Computed values

bare Pt(111), surface Pt atom (bonded to 9 Pt, and to N of the adsorbate; 0.2 Å above the adsorbate-free surface's top heavy atom; one of 2 alike) beside the adsorbed product of the step Ti(NMe2)4 → Ti(NMe2)3* + NMe2*, coverage 0.94 per nm²; RPBE ΔSCF on r2SCAN+rVV10 geometries (remark: its lab check passed, but had no case like this; the program warned about the relaxation's electronic state; the product may have lower forms); core-level Pt 4f7/2 binding energy (from the Fermi level, calibrated to one measured line): 71.16 eV; core-level Pt 4f7/2 binding-energy shift (relative to the substrate's own line): 0.10 eV
diamond cubic elemental silicon (Fd3̄m), substitutional Sn impurity paired with a Co interstitial defect (Sn_Si–Coᵢ), charge +1, spin 1, about C2v symmetry, nucleus: Si with 4 Si at 2.36 to 2.39 Å and 1 Co at 2.70 Å, 2.7 Å from the atom with the most spin; DD-PBE0 on HSE06 geometries; net spin on the atom (in its Voronoi cell): -0.004 electrons
Ge(111):H (1 H per top Ge), etch step (*Ge)SiH(OH)2 + HF(g) + H2O(g) → *GeH + H2O(g) + SiHF(OH)2(g) (HF breaking the last Si-Ge back bond, with H2O as the proton's relay), A_cell = 1.25 nm²; rev-vdW-DF2//r2SCAN+rVV10 (remark: r2SCAN+rVV10 missed its lab check on barriers); activation barrier (from the adsorbed state): 0.94 eV; transition-state energy (relative to the separated reactants): -0.15 eV; reverse barrier (from the adsorbed products): 1.55 eV
adsorbate-free Mo (110) facet, Al atom (in CH3Al; bonded to C, and to 4 Mo of the surface) of reacted AlMeCl2 (split into CH3Al (on Mo) and 2 × Cl (on Mo)), surface coverage 0.89 nm⁻²; PBEsol ΔSCF on r2SCAN+rVV10 geometries (remark: its lab check passed, but had no case like this; its calibration, in a metal, may not carry over; other products may be lower); core-level Al 2p3/2 binding energy (from the Fermi level, calibrated to one measured line): 72.09 eV
cleavage of Si-O in Si(OH)₃-OCH₃ (cluster model for deposited SiO₂) by H₃PO₄, in water, associative pathway, 3 additional explicit waters, etchant concentration 1 mol/L; PBE0-D3(BJ)/SMD//B3LYP-D4 (remark: this method missed its lab check); Gibbs energy of the reactant complex relative to the separated reactants (25 °C): 1.4 kJ/mol; Gibbs energy of the first intermediate relative to the separated reactants (adduct, 25 °C): 44.9 kJ/mol; Gibbs energy of the second transition state relative to the separated reactants (H transfer, 25 °C): 62.5 kJ/mol; Gibbs energy of the second intermediate relative to the separated reactants (adduct, 25 °C): 45.4 kJ/mol; Gibbs energy of the product complex relative to the separated reactants (25 °C): 2.4 kJ/mol
adsorbate-free GaAs(111)A in its (2×2) phase, reaction Zn(CH3)2(g) → ZnCH3* + CH3* (dissociative adsorption; ZnCH3 goes to the As atom and CH3 to the Ga atom) at two bonded surface atoms (bare Ga and bare As), in-plane supercell area 1.66 nm²; r2SCAN+rVV10; zero-point correction to the activation barrier (from the adsorbed state): 0.00 eV; zero-point correction to the transition-state energy (relative to the separated reactants): 0.03 eV; zero-point correction to the adsorption energy before reaction: 0.03 eV; zero-point correction to the reaction energy (from the separated reactants to the product): 0.05 eV
(001)-oriented polar orthorhombic HfO₂ (space group Pca2_1) between short-circuited (110)-oriented molybdenum electrodes, 8 cation planes thick, bcc Mo strained to fit the film, abrupt single-domain model, polarization counted from cubic fluorite, with 1/2 O removed and 1/2 N added for each outermost cation at its top interface, polarized away from the top interface; PBEsol on r2SCAN+rVV10 geometries (remark: not checked against measurements); shift of the top interface's electron barrier from the stoichiometric interface's: 0.15 eV
the reaction BH2N(C(CH3)(NCH3))(CH3)* → BHN(C(CH3)(NCH3))(CH3)* + H* on Ru(10-11); r2SCAN+rVV10//rev-vdW-DF2 (remark: not checked against measurements; a lower, chelated state may have been missed); reaction energy (each species adsorbed separately): -0.41 eV
amorphous oxide of In and Ga in the atomic ratio 3:1, Ga atom (bonded to 4 O and 1 H; to 4 O without the defect; 2.09 Å from the defect) at interstitial H (charge -1; as H on metal; nearest metals In at 1.8 Å, Ga at 2.1 Å, In at 2.7 Å, In at 2.9 Å and In at 3.3 Å); r2SCAN (remark: not checked against measurements; a learned potential made the glass; usually not the lowest form at this charge; without the cell's charged background, about 0.2 eV higher per unit of positive charge; with the core hole its sign may differ); initial-state Ga 1s binding-energy shift (relative to its element's mean in the defect-free film): -0.03 eV; initial-state Ga 1s binding-energy shift (relative to the same atom without the defect): 0.10 eV
reaction SiHCl₃* → SiHCl₂* + Cl* on Co/Si-terminated CoSi(100) precovered with 1.9 (EtCp) per nm², slab cell with a surface area of 1.56 nm²; optB88-vdW//rev-vdW-DF2 (remark: the same calculation in rev-vdW-DF2 missed its lab check on clean surfaces' barriers; it may split as it lands; DFT didn't follow the whole path); activation barrier from the adsorbed reactant: 0.26 eV
m-zirconium(IV) oxide, N substitutional on O paired with a Si substitutional on Zr (NO–SiZr), q = +2, S = 1/2, 3-fold coordinated O site with a mean Zr–O distance of 2.09 Å, approximate C1 symmetry; DD-PBE0 on HSE06 geometries; net spin on all the N atoms: 0.73 electrons; net spin on all the O atoms: 0.27 electrons; net spin on all the Si atoms: 0.00 electrons; net spin on all the Zr atoms: 0.00 electrons
the gas-phase protolysis InF3 + CH3SH → In(CH3S)F2 + HF; r2SCAN-D4//ωB97X-D3(BJ); reaction enthalpy at 298 K: -44.7 kJ/mol
wurtzite gallium mononitride, F substitutional on N paired with a Sn substitutional on Ga (FN–SnGa), minimum-energy configuration at every charge state; HSE06 (remark: the pair may not be bound; its two charges lie on unlike sites or axes; not checked against measurements); transition level above the valence band top at a hydrostatic volume change of -1.5% (+3/+1): 1.233 eV; transition level above the valence band top at a hydrostatic volume change of +1.5% (+3/+1): 1.300 eV; transition level above the valence band top at -2% biaxial strain in the (001) plane (+3/+1): 1.062 eV; transition level above the valence band top at +2% biaxial strain in the (001) plane (+3/+1): 1.290 eV; transition level above the valence band top at -1% strain under uniaxial stress along [100] in the most favourable orientation (+3/+1): 1.189 eV; transition level above the valence band top at +1% strain under uniaxial stress along [100] in the most favourable orientation (+3/+1): 1.254 eV
gaseous IrCp(C2H4)2, name: (cyclopentadienyl)bis(ethylene)iridium; binary-encounter-Bethe (BEB) theory on G0W0 levels//ωB97X-D3(BJ) (remark: not checked against measurements); peak total electron-impact ionization cross section: 32.4 Å²; electron energy at the peak of the ionization cross section: 69 eV
single Hf atom adsorbed at a close-packed step of Ni(100); transition-state theory on r2SCAN+rVV10 with RPBE's prefactor (remark: this method missed its lab check on barriers; the adatom is metastable, as it's lower once it enters or rearranges the surface); rate per path of hopping along the step's foot (25 °C): 2.5e+06 s⁻¹; rate per path of hopping along the step's foot (100 °C): 3.8e+07 s⁻¹; rate per path of hopping along the step's foot (250 °C): 8.4e+08 s⁻¹; rate per path of hopping along the step's foot (400 °C): 4.7e+09 s⁻¹
the reactant complex of the gas-phase protolysis SnCl2 + CH3CH2OH → Sn(CH3CH2O)Cl + HCl, singlet; ωB97X-D3(BJ); H-Cl distance (bond that the reaction forms): 2.52 Å; H-Cl Mayer bond order (bond that the reaction forms): 0.05
α-cristobalite SiO₂(101) surface with 4.9 single silanol groups per nm², band of the torsion of OH bonded to Si (mixed with the bend of OH bonded to Hf; one mode per cell) at the reacting site after the step O-Hf(C5H5)(OH)2* + H2O → O-Hf(OH)3* + CpH (earlier: HfCp(NMe2)3 binds at O-H and loses NMe2 as HNMe2, then H2O replaces the grafted group's NMe2 with OH, releasing HNMe2 (twice)), 1.6 nm² per periodic cell; r2SCAN+rVV10 (remark: not checked against measurements; the product may have lower forms); infrared intensity (per cell, field normal to the surface): 3.6 km/mol
V_N + 2H defect close to the interface of Si₃N₄ on the polar faces of GaN, in the GaN, 6.0 Å away from interface 2 with Si₃N₄, nitrogen face (0001̄); HSE06 (remark: one site in one model; its depth differs with its charge; not checked against measurements); passivation reaction energy (negative if exothermic) exchanging atoms with H2 molecules (Fermi level at mid-gap of GaN): 0.04 eV
single H trapped at an O vacancy in amorphous In–Sn–O with an In:Sn cation ratio of 1:1, E_F at the CBM, chemical potentials referenced to ½O₂ and ½H₂; HSE06 (remark: a learned potential made the glass; not checked against measurements); standard deviation over sites of the formation energy (charge +1): 0.44 eV
HfZrO4 (Pc), Zn on Hf's site, polar orthorhombic phase, Hf and Zr in alternate (001) planes, charge -1, spin 1/2, about C1 symmetry, nucleus: Zr with 7 O at 2.01 to 2.28 Å, 2.28 Å from the atom with the most spin; HSE06 (remark: this charge is never the stable one; the isotropic part lacks core polarization); axial ⁹¹Zr hyperfine coupling b (A∥ = a + 2b): 0.20 MHz
dissociation of adsorbed Si₂Cl₆ into 2 SiCl₃* on Si-terminated NbSi₂(101̄2) precovered with 6.5 CH₃ nm⁻², slab cell with a surface area of 1.53 nm²; harmonic transition-state theory on rev-vdW-DF2 (remark: this method missed its lab check on clean surfaces' barriers; the surface itself rearranges; the layer rearranges into a higher form than its reference, and a lower one may exist; may include a further rebuilding of the surface; may be too fast, as any rise to the separated fragments isn't counted; further bonds break past the saddle); log10 of the forward rate constant in s⁻¹ (200 °C): -6.2; log10 of the forward rate constant in s⁻¹ (300 °C): -2.9; log10 of the forward rate constant in s⁻¹ (400 °C): -0.7
4H-carborundum, Mg substitutional on Si paired with a N substitutional on C (MgSi–NC), 4H polytype, charge +1, spin 1, on the hexagonal site of C and the quasi-cubic site of Si, about Cs symmetry, nucleus: Si with 4 C at 1.85 to 1.88 Å, 1.85 Å from the atom with the most spin, mean of 2 alike, the higher in isotropic coupling's size of 2 such; PBEsol on HSE06 geometries (remark: the isotropic part lacks core polarization); isotropic ²⁹Si hyperfine coupling a: 8.28 MHz; axial ²⁹Si hyperfine coupling b (A∥ = a + 2b): 0.23 MHz
Si₀.₅Ge₀.₅(100) (2×1) reconstruction with one Cl on each atom of the dimers, etch step (*Si)2SiCl2 + Cl(g) → (*Si)SiCl3 + *Si• (Cl• breaking the Si-Si back bond; once the site has reacted with 1 Cl2), site Si initially bonded to Cl (2.04 Å), Cl (2.06 Å), Si (2.33 Å) and Si (2.34 Å), 1.22 nm² cell; HSE06-D3(BJ)//r2SCAN+rVV10 with a CCSD(T) cluster correction (remark: not checked against measurements; includes the strain of a crowded layer; one random arrangement of the alloy; the path was followed in a higher electronic state; without the halogen atom's spin-orbit coupling); reaction energy (from the separated reactants to the product): -2.09 eV
amorphous InGaZnO_x (In/Ga/Zn molar ratio 1/4/1), Ga atom (bonded to 4 O; 2.52 Å from the defect) at interstitial H (charge -1; as H on metal; nearest metals In at 1.8 Å, Ga at 2.2 Å, Ga at 2.5 Å, Ga at 2.7 Å and In at 2.8 Å); HSE06 on r2SCAN geometries (remark: such values missed their lab check; a learned potential made the glass; usually not the lowest form at this charge; includes a lasting rearrangement of the glass); quadrupole coupling C_Q of ⁷¹Ga: 18.1 MHz
amorphous oxide of Ga and Zn in the atomic ratio 1:2, O atom (bonded to 1 Ga and 3 Zn at 1.91 to 2.06 Å), undefected host, quenched structure no. 6; LAK on r2SCAN geometries (remark: such values missed their lab check; a learned potential made the glass; the sign means little, as η is near 1); quadrupole coupling C_Q of ¹⁷O: 1.58 MHz
gaseous MoOCl(OMe), name: chloro(methoxo)oxomolybdenum; binary-encounter-Bethe (BEB) theory on G0W0 levels//ωB97X-D3(BJ) (remark: not checked against measurements); total electron-impact ionization cross section at 10 eV: 0.129 Å²; total electron-impact ionization cross section at 12 eV: 0.498 Å²; total electron-impact ionization cross section at 15 eV: 2.13 Å²; total electron-impact ionization cross section at 20 eV: 5.29 Å²; total electron-impact ionization cross section at 30 eV: 9.73 Å²; total electron-impact ionization cross section at 50 eV: 13.5 Å²
amorphous InGaZnO_x (In/Ga/Zn molar ratio 2/1/2), In atom (bonded to 5 O at 2.11 to 2.20 Å), undefected host, quenched structure no. 5; LAK on r2SCAN geometries (remark: such values missed their lab check, which had only other elements; a learned potential made the glass; the sign means little, as η is near 1); quadrupole coupling C_Q of ¹¹⁵In: 193 MHz
bare β-Si3N4(0001), Si atom (bonded to 2 H and 2 N, and to N of the surface) of intact adsorbed SiH2(NEt2)2, coverage 0.67 per nm²; PBEsol ΔSCF on r2SCAN+rVV10 geometries (remark: its lab check passed, but had no case like this; the surface is metastable, as it has a lower form; partly dissociated, with a bond stretched by over 18%; at best metastable, as a reacted form is lower); core-level Si 2p3/2 binding energy (from the vacuum level of the adsorbate-free surface, calibrated to one measured line): 106.67 eV; core-level Si 2p3/2 binding-energy shift (relative to the substrate's own line): -0.06 eV
α-beryllium monoxide, Ga diffusing interstitially, path: the lowest for long-range travel within one plane, charge +3; r2SCAN (remark: not checked against measurements); lowest principal value of the saddle's elastic dipole less the ground state's orientation average (positive if it expands the crystal): -0.3 eV; middle principal value of the saddle's elastic dipole less the ground state's orientation average (positive if it expands the crystal): 2.9 eV; highest principal value of the saddle's elastic dipole less the ground state's orientation average (positive if it expands the crystal): 5.9 eV
CHF3 adsorbed on hydroxylated β-Ga2O3(010), with 5.8 terminal OH and 5.8 bridging OH per nm², coverage 0.73 per nm², intact; r2SCAN+rVV10; shortest nonbonded distance from adsorbate F to surface Ga: 2.55 Å; largest change in C-F bond length on adsorption: 0.034 Å; largest change in C-H bond length on adsorption: -0.001 Å
RuO2 (P42/mnm), He migration by the interstitial mechanism; r2SCAN (remark: not checked against measurements; run without spin, though r2SCAN would give the crystal moments); migration barrier for diffusion in three dimensions (without zero-point energy): 1.54 eV; migration barrier for diffusion in three dimensions (with zero-point energy): 1.56 eV
amorphous InGaZnO_x (In/Ga/Zn molar ratio 2/1/3), Ga atom (bonded to 4 O; 3.00 Å from the defect) at interstitial H (charge -1; as a hydroxyl; nearest metals Zn at 2.3 Å, Zn at 2.4 Å, Ga at 2.7 Å, Zn at 2.9 Å and Ga at 3.0 Å); r2SCAN (remark: not checked against measurements; a learned potential made the glass; it may ionize in a larger cell; metals trap two of the electrons, and in HSE06 such forms are almost never as stable as charge +1; without the cell's charged background, about 0.2 eV higher per unit of positive charge; with the core hole its sign may differ); initial-state Ga 1s binding-energy shift (relative to its element's mean in the defect-free film): 0.18 eV; initial-state Ga 1s binding-energy shift (relative to the same atom without the defect): 0.06 eV